Simulation summary

Task: estimate the DFT (LDA) result for Au₂InSb(100) (Pmmn, orthorhombic) (4.3 Å thick layer).
Answer: electronic density of states near the Fermi level (within about 0.2 eV) 0.754 states/eV per atom

Q: What does r2SCAN+D3(BJ) give for ordered Ta₀.₁Nb₀.₉ (P4/mmm, tetragonal)?
A: The electronic density of states near the Fermi level (within about 0.2 eV) is 1.442 states/eV per atom.

Task: estimate the DFT (LDA) result for RhLaSr₂ (R3m, rhombohedral).
Answer: electronic density of states near the Fermi level (within about 0.2 eV) 0.719 states/eV per atom and mean Fermi velocity ⟨v_F⟩ 2.517 10⁵ m/s

Q: What does hybrid DFT (HSE06) give for MoAs (P-6m2)?
A: The electronic density of states near the Fermi level (within about 0.2 eV) is 0.323 states/eV per atom and the mean Fermi velocity ⟨v_F⟩ is 7.130 10⁵ m/s.